{"compound": "substitutionally doped 2H-MoS2 (P63/mmc, O on S, site fraction 6.25%, N_O = 2.3×10²¹ cm⁻³)", "system": "bulk layered crystal, periodic array of neutral dopants, at the undoped r2SCAN+rVV10 lattice, no spin-orbit coupling", "method": "HSE06 on r2SCAN+rVV10 geometries", "remark": "not checked against measurements", "ΔE_VBM (doped minus undoped, host cores aligned) [eV]": 0.069, "fraction of spectral weight preserved at the valence band edge [%]": 93, "oxygen character of the valence band edge [%]": 4.8, "shift of the conduction band minimum on doping, referenced to the host atomic cores [eV]": 0.090, "spectral weight P_Km(k) of the conduction band edge state [%]": 95, "O contribution to the conduction band minimum [%]": 1.3}
{"compound": "HfZrO4 (HZO)", "space_group": "Pc, no. 7", "system": "O_i–W_Hf complex, polar orthorhombic phase, Hf and Zr in alternate (001) planes, charge 0, at a 3-fold site of O, C1 symmetry, atom: the defect's O, with 1 W, 7 O and 2 Zr as neighbours", "method": "r²SCAN", "on-site force constant along the stiffest axis (all other atoms fixed) [eV/Å²]": 30.6, "on-site force constant along the intermediate principal axis (all other atoms fixed) [eV/Å²]": 9.69, "on-site force constant along the softest direction (all other atoms fixed) [eV/Å²]": 7.49}
{"compound": "CH3C(O)CHC(CH2)O adsorbed on a PtSi(011) slab (axes b < a < c), Si-terminated and precovered with 15.8 Si per nm²", "system": "1.58 nm² cell", "method": "rev-vdW-DF2", "remark": "the surface itself rearranges; the layer rearranges into a higher form than its reference, and a lower one may exist; the search may have missed a lower arrangement of the layer", "net Bader charge of the adsorbate [e]": -2.74, "change in work function due to adsorption [eV]": -0.31, "wavenumber of the stiffest harmonic adsorbate mode [cm⁻¹]": 3073}
{"compound": "SiO2(101) (α-cristobalite, 4.9 single silanols/nm²)", "system": "reaction O-Sn(tBu)(NMe2)2* + NH3 → O-Sn(tBu)(NH2)(NMe2)* + HNMe2 (co-reactant's ligand exchange; following O-H* + Sn(tBu)(NMe2)3 → O-Sn(tBu)(NMe2)2* + HNMe2; the grafted Sn is bonded to one O of the surface), 1.63 nm² cell", "method": "transition-state theory on HSE06-D3(BJ)//r2SCAN+rVV10 with a ωB97M-V cluster correction", "remark": "r2SCAN+rVV10 missed its lab check on barriers; a lower path may exist", "log10 k for the surface reaction of the adsorbed reactant (k in s⁻¹, 300 °C)": 3.3, "log10 k for the surface reaction of the adsorbed reactant (k in s⁻¹, 400 °C)": 4.5}
{"compound": "ZrC (zirconium carbide)", "space_group": "Fm-3m, no. 225", "system": "vacancy-assisted In migration, on Zr's site, paired with a vacancy of Zr", "method": "r²SCAN", "remark": "not checked against measurements", "solute–vacancy binding energy (positive = attractive) [eV]": 2.44}
{"compound": "F-43m phase of ZnTe with Na-for-Zn substitution at 6.25% of the Zn positions (doping level 1.1×10²¹ cm⁻³)", "system": "periodic array of neutral dopants, at the undoped r2SCAN+rVV10 lattice", "method": "r²SCAN", "remark": "the same calculation in HSE06 missed its lab check", "SOC-induced change in optical effective mass (undoped host, rigid bands, same hole concentration) [%]": 21}
{"compound": "non-crystalline In-Zn oxide of metal composition In:Zn = 1:2", "system": "In atom (bonded to 5 O; 3.67 Å from the defect) at interstitial H (charge +1; as a hydroxyl; nearest metals Zn at 2.2 Å, In at 2.5 Å, In at 2.7 Å, Zn at 2.8 Å and Zn at 2.9 Å)", "method": "HSE06 on r2SCAN geometries", "remark": "such values missed their lab check, which had only other elements; a learned potential made the glass", "¹¹⁵In C_Q [MHz]": -179}
{"compound": "reaction of Zn(C2H5)(OH) with H2O to form Zn(OH)2 and C2H6 in the gas phase", "method": "r2SCAN-D4//ωB97X-D3(BJ)", "remark": "the same calculation in ωB97M-V missed its lab check on activation energies", "activation enthalpy at 298 K relative to the separated reactants on the singlet surface [kJ/mol]": 69.4}